{"formula": "Cl-terminated Si(100)-(2×1), one Cl per surface dimer atom", "case": "SiHCl3 adsorbed, at a gas pressure of 10 Pa, in a 1.18 nm² simulation cell", "xc": "transition-state theory on r2SCAN+rVV10", "remark": "not checked against measurements", "log₁₀ of the equilibrium fractional surface coverage of the undissociated molecule at 250 °C, reactions excluded": -10.0}
{"formula": "amorphous Si3N4 with 4.3 NH2 and 4.3 NH per nm²", "case": "RuO4 adsorbed on a full inhibitor layer of benzotriazole (bound by benzotriazole + NH2* → C6H4N3* + NH3; 3.4 per nm²), 1.16 nm² cell, gas at 10 Pa", "xc": "transition-state theory on HSE06-D3(BJ)//r2SCAN+rVV10", "remark": "not checked against measurements; one patch of a glass that a learned potential made; the slab has a lower form; with estimated vibrations", "log₁₀ of the equilibrium fractional surface coverage of the undissociated molecule at 250 °C, reactions excluded": -6.0}